First-principles data

Sr3MoO6 (Cmc2_1, orthorhombic), spin-restricted by r2SCAN meta-GGA => volumetric mass density 4.15 g/cm^3, energy of cohesion 5.56 eV per atom
C40 HfSn2 by r2SCAN+rVV10 => volumetric mass density 10.47 g/cm^3, decomposition energy ΔEd (compound minus competing phases) -36 meV atom⁻¹, energy of cohesion 4.86 eV per atom, density of states at the Fermi level 0.38 per eV per atom
RuAl2 (I4/mmm, tetragonal) by r2SCAN meta-GGA => volumetric mass density 6.26 g/cm^3, decomposition energy ΔEd (compound minus competing phases) 20 meV atom⁻¹, energy of cohesion 5.24 eV per atom, density of states at the Fermi level 0.04 per eV per atom; vs measured: RuAl2 (Fddd): density 6.206 g/cm³ (X-ray)
BiScSe2 (R-3m, rhombohedral) by r2SCAN+rVV10 => volumetric mass density 6.27 g/cm^3, decomposition energy ΔEd (compound minus competing phases) 95 meV atom⁻¹, energy of cohesion 4.26 eV per atom, density of states at the Fermi level 0.15 per eV per atom
Sr2AgIn3 (Cm, monoclinic) by r2SCAN meta-GGA => volumetric mass density 6.06 g/cm^3, decomposition energy ΔEd (compound minus competing phases) 9 meV atom⁻¹, energy of cohesion 2.81 eV per atom, density of states at the Fermi level 0.50 per eV per atom
Tl2Se2S (Cmc21) by r2SCAN+rVV10 => volumetric mass density 7.03 g/cm^3, decomposition energy ΔEd (compound minus competing phases) 54 meV atom⁻¹, energy of cohesion 2.88 eV per atom
Zr6Pb2O (P4/mnc, tetragonal) by r2SCAN meta-GGA => volumetric mass density 8.79 g/cm^3, decomposition energy ΔEd (compound minus competing phases) 124 meV atom⁻¹, energy of cohesion 5.51 eV per atom, density of states at the Fermi level 0.56 per eV per atom
Sr3Ni2O6 (I4/mmm, tetragonal) by r2SCAN meta-GGA => volumetric mass density 5.51 g/cm^3, decomposition energy ΔEd (compound minus competing phases) 38 meV atom⁻¹, energy of cohesion 5.05 eV per atom, density of states at the Fermi level 0.22 per eV per atom
ludwigite-type Ni2FeO2(BO3) by r2SCAN+U => volumetric mass density 5.16 g/cm^3, decomposition energy ΔEd (compound minus competing phases) -20 meV atom⁻¹; vs measured: density 5.19 g/cm³ (bonaccordite, calculated from X-ray cell)
YIr2Ga2 (P4/nmm, tetragonal) by r2SCAN meta-GGA => volumetric mass density 11.34 g/cm^3, decomposition energy ΔEd (compound minus competing phases) 6 meV atom⁻¹, energy of cohesion 5.61 eV per atom, density of states at the Fermi level 0.41 per eV per atom
cubic distrontium silicide (Fm-3m, cubic) by r2SCAN meta-GGA => volumetric mass density 3.05 g/cm^3, decomposition energy ΔEd (compound minus competing phases) 6 meV atom⁻¹, energy of cohesion 3.21 eV per atom
Mg2Ti3O8 (P31c, trigonal) by r2SCAN+rVV10 => volumetric mass density 3.77 g/cm^3, decomposition energy ΔEd (compound minus competing phases) 52 meV atom⁻¹, energy of cohesion 6.43 eV per atom